First-principles data

non-crystalline InGaZnO₄, O atom (neighbours Ga at 1.88 Å (which has 4 O), Zn at 1.94 Å (4 O), In at 2.09 Å (4 O), Zn at 2.44 Å (5 O); 3.27 Å from the defect) at interstitial H (charge -1; as H on metal; nearest metals In at 1.8 Å, In at 2.0 Å, Ga at 2.7 Å, Zn at 2.7 Å and Zn at 3.0 Å) by LAK ΔSCF on r2SCAN geometries (remark: not checked against measurements; a learned potential made the glass; usually not the lowest form at this charge; includes a lasting rearrangement of the glass; without the cell's charged background, about 0.2 eV higher per unit of positive charge) => core-level O 1s binding-energy shift (relative to its element's mean in the defect-free film) 0.22 eV